r2SCAN+rVV10 run on initially bare ZrN(100), after adsorbing 4.8 O per nm², 0.84 nm² cell (remark: a rebuilt layer, which a real surface needn't reach; from a provisional projection) finished: mean ICOHP of the intact back bonds to N before the modification (surface Zr bonded to 2 O of the added atoms) = -3.58 eV, mean ICOHP of the intact back bonds to N after the modification (surface Zr bonded to 2 O of the added atoms) = -5.74 eV